Computed values

Compound; Method; Remark; Result
Fm-3m Al(100) on Fdd2 TiP2S6(100); r2SCAN+rVV10; this method failed a lab check: work of separation; separation work 0.92 J/m²
ZrVSi on H-terminated diamond(110); DFT-r2SCAN; -; specific interface energy γ_i 0.62 J/m²
SrF₂(111) [Fm-3m] on BeSe(110) [F-43m]; r2SCAN+rVV10 with HSE06 band edges; -; "valence band offset (film relative to the substrate) -4.82 eV; conduction band offset (film relative to the substrate) 0.91 eV"
YN(100) [Fm-3m] on Bi₂Se₃(0001) [R-3m]; r2SCAN+rVV10 with HSE06 band edges; -; valence band offset (film relative to the substrate) 0.63 eV
Pt(111) on LiF(001) (rock salt structure); r2SCAN+rVV10; -; vertical distance across the interface 2.90 Å
F-43m ZnSe(110) on P-4m2 Si3Ge(112) [diamond structure (110)]; r2SCAN+rVV10; -; "separation work 1.87 J/m²; shortest interatomic distance across the interface 2.34 Å; interface dipole barrier -0.32 eV"
SrSe(100) [Fm-3m]/HfSe₃(001) [P2₁/m] stack; r2SCAN+rVV10; -; "separation work 0.32 J/m²; shortest interatomic distance across the interface 3.38 Å; potential step due to the interface dipole -0.45 eV"
amorphous Ga₀.₈Zr₀.₂O₀.₉₇N₀.₄₂ deposited on 4H-SiC; r2SCAN with hybrid band edges; a learned potential made the glass; valence band offset (VBO, hole barrier) 1.364 eV
Fm-3m LaTe(100) on P41212 SiO2(001); r2SCAN+rVV10; -; shortest interatomic distance across the interface 2.20 Å
CuGaS₂(110) [I-42d] on ZnS(110) [F-43m]; DFT-HSE06; -; valence band offset (film relative to the substrate) 0.96 eV
LaPd₃(100) [Pm-3m]/Rb₂S₅(001) [P2₁2₁2₁] stack; r2SCAN+rVV10; this method failed a lab check: work of separation; separation work 2.56 J/m²
amorphous Ba0.8Si0.2O1.2 on GaN; dielectric-dependent PBE0; a learned potential made the glass; calculated insulator band gap 4.909 eV
ScSi/ZnTe(110); DFT-r2SCAN; -; specific interface energy γ_i 0.14 J/m²
ScSe on ZnO(000-1); DFT-r2SCAN; -; specific interface energy γ_i -3.84 J/m²
Pd(111) deposited on NaF(001); r2SCAN+rVV10; this method failed a lab check: a work of adhesion's change between two substrates; "ideal work of separation (W_sep) 0.50 J/m²; adhesion energy W_ad (capped at twice the metal's surface energy) 0.50 J/m²; contact angle θ 137 degrees"
SiB₃(010) [Imma]/YF₃(010) [Pnma] stack; r2SCAN+rVV10; -; "separation work 0.47 J/m²; shortest interatomic distance across the interface 1.77 Å; potential step due to the interface dipole 0.94 eV"